First-principles data

Compound & System & Method & Remark & Mean energy of the Ge p level in the conduction band (above the valence band edge) [eV] & Bottom of the Ge p level in the conduction band (above the valence band edge) [eV] & Top of the Ge p level in the conduction band (above the valence band edge) [eV] & Filling of the Ge p level in the conduction band [%] & Share on Ge of the Ge p level in the conduction band [%] \\
\hline
Ge-doped ZnO (P63mc, 6.25% of Zn sites substituted, 2.6×10²¹ cm⁻³) & periodically doped with neutral impurities, r2SCAN cell parameters from before doping, excluding SOC & HSE06 on r2SCAN geometries & not checked against measurements & 6.00 & 5.83 & 6.07 & 0.0 & 33 \\